Compound	Case	Functional	Remark	d(Ru–C) at the transition state for the bond being cleaved [Å]	net adsorbate charge at the transition state from Bader analysis [e]	Zero-point energy contribution to the forward activation barrier [eV]
reaction Ru(chd)(CO)* → Ru(chd)* + CO* on Ru/Si-terminated CsCl-type RuSi(110) precovered with 14.4 Si per nm²	0.97 nm² cell, chd: 1,3-cyclohexadiene	rev-vdW-DF2	the saddle has no imaginary mode on a rigid slab	2.66	-1.19	-0.04